[DFT-r2SCAN] Sr8PdPt2 (space group C2/m): avg. Bader vol. (Sr) = 32.9 Å³, avg. Bader vol. (Pd) = 59.6 Å³, avg. Bader vol. (Pt) = 58.4 Å³
[DFT-r2SCAN] KIr2As2 (space group I4/mmm): (ρλ)_max (worst transport axis) = 111 ×10⁻¹⁶ Ω m²
[r2SCAN+rVV10] hexagonal Bi2PdY6 (space group #189): plasma frequency = 2.23 eV, root-mean-square Fermi velocity = 2.98 ×10⁵ m/s, interconnect figure of merit ρλ = 32.6 ×10⁻¹⁶ Ω m², lowest free-carrier plasma energy = 1.38 eV, plasma frequency along the direction where it is highest = 3.33 eV, product of resistivity and electron mean free path along the most favourable axis = 15.6 ×10⁻¹⁶ Ω m²
[DFT-r2SCAN] hexagonal Tb5Ge3C (space group #193): interband imaginary permittivity ε″ at 3 eV = 11, interband imaginary permittivity ε″ at 5 eV = 10